First-principles data

r2SCAN predicts that Au interstitial migration in alpha-Al$_{2}$O$_{3}$ (R$\bar{3}$c) (path: the lowest for long-range travel, charge +1) (remark: not checked against measurements) has a diffusion barrier at -1.5% volume change under isotropic (hydrostatic) strain of 1.239 eV, a diffusion barrier at +1.5% volume change under isotropic (hydrostatic) strain of 1.244 eV, a hopping barrier for (001) biaxial strain of -2% of 1.235 eV, a hopping barrier for (001) biaxial strain of +2% of 1.133 eV, an E$_{m}$ under [100] uniaxial stress at -1% strain (most favourable orientation) of 1.146 eV and an E$_{m}$ under [100] uniaxial stress at +1% strain (most favourable orientation) of 1.184 eV.
r2SCAN predicts that the Se–vacancy pair moving on the Si sublattice in 3C-SiC (F$\bar{4}$3m) (path: the lowest for long-range travel, charge +1) (remark: not checked against measurements) has a diffusion barrier at -1.5% volume change under isotropic (hydrostatic) strain of 6.371 eV, a diffusion barrier at +1.5% volume change under isotropic (hydrostatic) strain of 5.930 eV, an E$_{m}$ at -2% biaxial (001) in-plane strain, most favourable orientation of 6.517 eV, an E$_{m}$ at +2% biaxial (001) in-plane strain, most favourable orientation of 5.611 eV, an E$_{m}$ under [110] uniaxial stress at -1% strain (most favourable orientation) of 6.313 eV and an E$_{m}$ under [110] uniaxial stress at +1% strain (most favourable orientation) of 6.060 eV.
r2SCAN predicts that the O–vacancy pair moving on the N sublattice in zinc-blende BN (path: the lowest for long-range travel, charge +2) (remark: the pair may not be bound; a rival form or path lies close; not checked against measurements) has a diffusion barrier at -1.5% volume change under isotropic (hydrostatic) strain of 7.113 eV, a diffusion barrier at +1.5% volume change under isotropic (hydrostatic) strain of 6.716 eV, an E$_{m}$ at -2% biaxial (001) in-plane strain, most favourable orientation of 6.608 eV, an E$_{m}$ at +2% biaxial (001) in-plane strain, most favourable orientation of 6.099 eV, an E$_{m}$ under [110] uniaxial stress at -1% strain (most favourable orientation) of 6.765 eV and an E$_{m}$ under [110] uniaxial stress at +1% strain (most favourable orientation) of 6.711 eV.
r2SCAN predicts that Ca interstitial migration in zircon-type ZrSiO$_{4}$ (path: the lowest for long-range travel along one line, charge +2) (remark: not checked against measurements) has a diffusion barrier at -1.5% volume change under isotropic (hydrostatic) strain of 0.057 eV, a diffusion barrier at +1.5% volume change under isotropic (hydrostatic) strain of 0.079 eV, a hopping barrier for (001) biaxial strain of -2% of 0.077 eV, a hopping barrier for (001) biaxial strain of +2% of 0.056 eV, an E$_{m}$ under [100] uniaxial stress at -1% strain (most favourable orientation) of 0.106 eV and an E$_{m}$ under [100] uniaxial stress at +1% strain (most favourable orientation) of 0.095 eV.
PBEsol predicts that In migration by the vacancy mechanism in rock-salt TaC (Fm-3m) (path: the lowest for long-range travel, on Ta's site, paired with a vacancy of Ta) (remark: a rival form or path lies close; not checked against measurements) has a diffusion barrier at -1.5% volume change under isotropic (hydrostatic) strain of 5.627 eV, a diffusion barrier at +1.5% volume change under isotropic (hydrostatic) strain of 5.176 eV, an E$_{m}$ at -2% biaxial (001) in-plane strain, most favourable orientation of 5.620 eV, an E$_{m}$ at +2% biaxial (001) in-plane strain, most favourable orientation of 4.618 eV, an E$_{m}$ under [100] uniaxial stress at -1% strain (most favourable orientation) of 5.370 eV and an E$_{m}$ under [100] uniaxial stress at +1% strain (most favourable orientation) of 5.225 eV.
PBEsol gives Al migration by the vacancy mechanism in Ag (Fm-3m) (path: the lowest for long-range travel, on Ag's site, paired with a vacancy of Ag) (remark: a rival form or path lies close; this method missed its lab check) a diffusion barrier at -1.5% volume change under isotropic (hydrostatic) strain of 0.623 eV, a diffusion barrier at +1.5% volume change under isotropic (hydrostatic) strain of 0.572 eV, an E$_{m}$ at -2% biaxial (111) in-plane strain, most favourable orientation of 0.595 eV, an E$_{m}$ at +2% biaxial (111) in-plane strain, most favourable orientation of 0.532 eV, an E$_{m}$ under [100] uniaxial stress at -1% strain (most favourable orientation) of 0.580 eV and an E$_{m}$ under [100] uniaxial stress at +1% strain (most favourable orientation) of 0.549 eV.
r2SCAN gives Pd interstitial migration in hafnon (HfSiO$_{4}$) (path: the lowest for long-range travel along one line, charge 0) (remark: not checked against measurements) a diffusion barrier at -1.5% volume change under isotropic (hydrostatic) strain of 0.093 eV, a diffusion barrier at +1.5% volume change under isotropic (hydrostatic) strain of 0.111 eV, a hopping barrier for (001) biaxial strain of -2% of 0.093 eV, a hopping barrier for (001) biaxial strain of +2% of 0.097 eV, an E$_{m}$ under [100] uniaxial stress at -1% strain (most favourable orientation) of 0.122 eV and an E$_{m}$ under [100] uniaxial stress at +1% strain (most favourable orientation) of 0.122 eV.
r2SCAN gives the Sc–vacancy pair moving on the In sublattice in bixbyite In$_{2}$O$_{3}$ (Ia$\bar{3}$) (path: the lowest for long-range travel, charge -3) (remark: a rival form or path lies close; not checked against measurements) a diffusion barrier at -1.5% volume change under isotropic (hydrostatic) strain of 2.287 eV, a diffusion barrier at +1.5% volume change under isotropic (hydrostatic) strain of 2.227 eV, an E$_{m}$ at -2% biaxial (001) in-plane strain, most favourable orientation of 2.065 eV, an E$_{m}$ at +2% biaxial (001) in-plane strain, most favourable orientation of 2.074 eV, an E$_{m}$ under [110] uniaxial stress at -1% strain (most favourable orientation) of 2.237 eV and an E$_{m}$ under [110] uniaxial stress at +1% strain (most favourable orientation) of 2.253 eV.
r2SCAN predicts that the Cl–vacancy pair moving on the O sublattice in rutile GeO$_{2}$ (P4$_{2}$/mnm) (path: the lowest for long-range travel, charge +1) (remark: a rival form or path lies close; not checked against measurements) has a diffusion barrier at -1.5% volume change under isotropic (hydrostatic) strain of 4.822 eV, a diffusion barrier at +1.5% volume change under isotropic (hydrostatic) strain of 4.141 eV, a hopping barrier for (001) biaxial strain of +2% of 3.849 eV, an E$_{m}$ under [100] uniaxial stress at -1% strain (most favourable orientation) of 4.531 eV and an E$_{m}$ under [100] uniaxial stress at +1% strain (most favourable orientation) of 4.362 eV.
r2SCAN predicts that the Be–vacancy pair moving on the Y sublattice in cubic Y$_{2}$O$_{3}$ (Ia$\bar{3}$) (path: the lowest for long-range travel, charge -4) (remark: the pair may not be bound; a rival form or path lies close; not checked against measurements) has a diffusion barrier at -1.5% volume change under isotropic (hydrostatic) strain of 2.428 eV, a diffusion barrier at +1.5% volume change under isotropic (hydrostatic) strain of 2.358 eV, an E$_{m}$ at -2% biaxial (001) in-plane strain, most favourable orientation of 2.268 eV, an E$_{m}$ at +2% biaxial (001) in-plane strain, most favourable orientation of 2.301 eV, an E$_{m}$ under [110] uniaxial stress at -1% strain (most favourable orientation) of 2.447 eV and an E$_{m}$ under [110] uniaxial stress at +1% strain (most favourable orientation) of 2.419 eV.